{"formula": "PSeCl", "sg": "P21/m", "xc": "rev-vdW-DF2", "remark": "without LO-TO splitting", "ω_max(Γ) [cm⁻¹]": 376}
{"formula": "HfCrN", "sg": "P4/nmm", "case": "+2% strain along [001], no Poisson relaxation", "xc": "PBEsol", "DOS near E_F (about ±0.2 eV) [states/eV per atom]": 0.524, "strain energy E_s [meV atom⁻¹]": 6.225, "axial stress under uniaxial loading (tensile positive) [GPa]": 8.516}
{"formula": "Mn4GeC2As", "sg": "P-6m2", "xc": "r2SCAN", "V/N [Å³/atom]": 11}
{"formula": "VMo4S4Se6", "sg": "P3m1", "case": "with the lattice vectors of VSn4S4Se6", "xc": "LDA", "DOS near E_F (about ±0.4 eV) [states/eV per atom]": 1.147, "spin polarisation of the electronic states near the Fermi level [%]": 17.33, "maximum site-projected spin moment [Bohr magnetons]": 1.462}
{"formula": "GeHF3", "sg": "P63", "case": "at 8 GPa", "xc": "HSE06+D3", "computed E_gap [eV]": 8.8}
{"formula": "Pt2RhCo4Ni", "sg": "P4/mmm", "xc": "rVV10", "elastic stiffness c13 [GPa]": 155.3, "elastic stiffness c33 [GPa]": 288.4, "elastic stiffness c44 [GPa]": 125.4, "maximum site-projected spin moment [Bohr magnetons]": 1.856, "E_MAE (easy axis > 0) [meV atom⁻¹]": 0.655, "E_MCA/V (easy axis positive) [MJ/m³]": 8.067}
{"formula": "Sr3Sb2P", "sg": "P-62m", "case": "with the lattice vectors of Ba3Sb2P", "xc": "PBEsol", "computed E_gap [eV]": 0.0}
{"formula": "Mg2TiSiN4", "sg": "Pmn21", "case": "+1.5% biaxial strain in (001), no Poisson relaxation", "xc": "DD-RSH-CAM", "computed min. direct gap [eV]": 5.041}
{"formula": "CsZn4P3", "sg": "R-3m", "xc": "PBEsol", "elastic stiffness c33 [GPa]": 94.32, "elastic stiffness c44 [GPa]": 26.81, "Poisson's ratio (Hill)": 0.248, "longitudinal wave velocity of the polycrystalline aggregate [km s⁻¹]": 4.551, "transverse elastic wave velocity in the polycrystal [km s⁻¹]": 2.635, "Debye temperature from elastic constants [K]": 316.9}
{"formula": "CdSnO2", "sg": "Pmm2", "case": "at 4 GPa", "xc": "r2SCAN+D3(BJ)", "V/N [Å³/atom]": 16}
{"formula": "Y3ZrRh4", "sg": "P4/mmm", "case": "-2% equibiaxial strain in (001)", "xc": "PET-OMAD-S (machine-learned potential)", "V/N [Å³/atom]": 18}
{"formula": "HgSiCl6", "sg": "R-3", "xc": "optB88-vdW", "computed E_gap [eV]": 1.5}
{"formula": "ordered Al0.75Ga0.25N", "sg": "Pm-3m", "xc": "TASK", "optical absorption threshold at 10 per micron [eV]": 7.017, "589 nm reflectivity [%]": 13.51, "index of refraction at 589 nm": 2.162, "extinction coefficient k at 589 nm": 0.000, "index of refraction at 193 nm": 2.631, "extinction coefficient k at 193 nm": 0.049}
{"formula": "Ni5Ge", "sg": "C2/m", "case": "-1% biaxial strain in the (100) plane", "xc": "r2SCAN", "maximum first-shell bond length around nickel [angstrom]": 2.501, "strain perpendicular to the (100) plane [%]": 0.867}
{"formula": "Sc4S3Te3", "sg": "Cm", "xc": "LDA", "remark": "doubtful: the gap is so narrow that the bands may be inverted", "conduction-band effective mass [m_e]": 0.52}
{"formula": "Y3InN2", "sg": "P63/mmc", "case": "at 12 GPa", "xc": "WC", "DOS near E_F (about ±0.4 eV) [states/eV per atom]": 0.404}